First-principles data

r2SCAN+D4 gives monoclinic C4H11NO2 (space group P21/c) (at 4.5 GPa) a hole conductivity effective mass (directional harmonic mean) of 1.457 m_0. PBEsol+DMFT predicts that Fe4Ni5 (space group I4/m) has a largest local d moment surviving at long times in the paramagnet of 1.940 μB and a largest instantaneous d-shell magnetic moment of 2.428 μB. r2SCAN+SOC gives monoclinic Nb8Co4SnSb3 (space group Cm) a calculated band-gap energy of 0.00 eV. HISS gives cubic CaNbS3 (space group Pm-3m) a calculated band-gap energy of 0.00 eV.